DFT results

According to r2SCAN+rVV10, the band of the umbrella of CH3 bonded to N (mixed with the antisymmetric deformation of CH3 bonded to N; 2 modes per cell) at the reacting site after the step SiMe3(NMe2) → SiMe3* + NMe2* on siloxane-terminated α-quartz SiO2(0001) (1.4 nm² cell) (remark: such values missed their lab check in r2SCAN+rVV10; the product may have lower forms) has an intensity-weighted average harmonic wavenumber of 1459 cm⁻¹ and an ω_harm (D in place of H) of 1121 cm⁻¹.